Simulation summary

Ag$_{3}$Bi$_{6}$Ni$_{2}$Pt (space group R$\bar{3}$), (0001) plane strained biaxially by +1% / PET-OMAD-S (machine-learned potential) / strain energy: 1.516 meV/atom / direction-averaged in-plane stress σ$_{ip}$ (positive for tension): 1.092 GPa
CdMg$_{5}$O$_{6}$ (space group P4/mmm) / DFT-r2SCAN / density: 4.510 g/cm3 / mean distance to the closest neighbouring atom: 2.078 Å / lattice parameter a: 3.063 Å / lattice parameter c: 12.95 Å / mean bond length between the Cd site and its 6 nearest neighbours: 2.233 Å
Mo$_{3}$Se$_{2}$Te$_{4}$ (space group P3m1) / r2SCAN+rVV10 (remark: without LO-TO splitting) / highest-frequency Γ mode without LO–TO splitting: 337 cm^-1
Zr2TiNi (space group P4/mmm) / DFT (LDA) / cell volume per atom: 17.0 Å³/atom
Br$_{2}$Hf$_{2}$HgI$_{2}$ (space group C2/m) / DFT (LDA) / harmonic mean of the directional hole effective masses: 0.792 m0
CsBe4As3 (space group P4/mmm) / DFT-PBEsol / elastic Debye temperature θ$_{D}$: 356.7 K
L12 Ti3Al (space group Pm-3m) / TM / density of states within about 0.2 eV of the Fermi energy: 1.016 states/eV per atom / ⟨v$_{F}$⟩: 2.202 10⁵ m/s
SeSnZn (space group P3m1) / DFT-HSE06 / elastic stiffness constant C$_{13}$: 41.44 GPa / elastic stiffness constant C$_{33}$: 84.56 GPa / elastic stiffness constant C$_{44}$: 25.71 GPa / Poisson's ratio (Voigt–Reuss–Hill average): 0.306 / speed of sound (longitudinal, polycrystalline): 3.571 km s⁻¹ / isotropic aggregate V$_{S}$: 1.889 km s⁻¹
beta-zirconium(IV) molybdate, uniaxially strained by -2.25% along [001] / LC-ωPBE / calculated lowest direct band-gap energy E$_{dir}$: 9.987 eV
O$_{3}$RhSr (space group Imma) / DFT-r2SCAN (remark: without LO-TO splitting) / highest-frequency Γ mode without LO–TO splitting: 598 cm^-1
CaYPd4Mg2 (space group P-6m2) / DFT-r2SCAN / enthalpy of formation: -0.74 eV per atom
Al$_{6}$LuY (space group P$\bar{6}$m2) / HISS+SOC / calculated E$_{g}$: 0.00 eV
CaPbS$_{4}$Sr$_{2}$ (space group P2/m) / DFT-r2SCAN (remark: without LO-TO splitting) / highest-frequency Γ mode without LO–TO splitting: 258 cm^-1
InLu$_{2}$O$_{6}$Sn$_{3}$ (space group C2/m) / MACE-MPA-0 (machine-learned potential) / cell volume per atom: 16.6 Å³/atom
C$_{6}$HfTa$_{2}$W$_{3}$ (space group P4mm), in the unit cell of HfTa$_{2}$Nb$_{3}$C$_{6}$ / SCAN / density of states within about 0.4 eV of the Fermi energy: 0.406 states/eV per atom
CsRbLi2I4 (space group Imm2) / rSCAN / cell volume per atom: 41.8 Å³/atom
CdTe$_{4}$V$_{2}$ (space group C2/m), in the unit cell of MgV$_{2}$Te$_{4}$ / DFT-HSE06 / net magnetic moment μ: 0.57 Bohr magnetons per atom
Ge$_{3}$MoSiTi (space group C2) / DFT-HSE06 / enthalpy of formation: -0.31 eV per atom
CaNa$_{2}$SSnTe$_{3}$ (space group Cm), (100) plane strained biaxially by +2% / DFT-r2SCAN / cell length b: 9.747 Å / lattice parameter c: 8.180 Å / density: 3.382 g/cm3 / mean distance to the closest neighbouring atom: 2.678 Å / minimum first-shell distance around S: 2.442 Å / maximum first-shell S–neighbour separation r$_{max}$: 2.766 Å
Nb$_{2}$RuTi$_{2}$ (space group R$\bar{3}$m) / DFT-HSE06 / cell volume per atom: 16.3 Å³/atom
MgSc$_{2}$Ti (space group Cmmm) / HISS+SOC / density of states within about 0.4 eV of the Fermi energy: 0.609 states/eV per atom
AgBr$_{2}$Li$_{4}$N (space group R$\bar{3}$m) / RPA@r2SCAN / enthalpy of formation: -0.81 eV per atom
CdLi$_{2}$S$_{3}$SiTe (space group Cm) / DD-RSH-CAM+SOC / calculated E$_{g}$: 3.13 eV
NaScTe$_{2}$ (space group P6$_{3}$/mmc) / DFT-HSE06 / cell volume per atom: 29.4 Å³/atom